crystal, space group, system, theory, result
Rh2RuZr3(10-10) surface, "P-3m1, #164", 4.0 Å film, rMS-RPBEl, density of states within about 0.2 eV of the Fermi energy 0.841 states/eV per atom
Ag2Ti, "P6/mmm, #191", -, optB86b-vdW, density of states within about 0.2 eV of the Fermi energy 0.881 states/eV per atom; Fermi-surface average of v_F 3.681 10⁵ m/s
CuPt2Co(11-20) surface, "R3m, #160", 6.7 Å film, HSE, density of states within about 0.2 eV of the Fermi energy 0.345 states/eV per atom; spin polarisation in the vicinity of the Fermi level -0.62 %; highest spin moment of any atom 2.414 μ_B
Bi3La, -, "slab cut parallel to the (100) plane, about 9 Å thick ({110} on the underlying tetragonal axes), with Sb for the outermost Bi", HSE, density of states within about 0.2 eV of the Fermi energy 0.464 states/eV per atom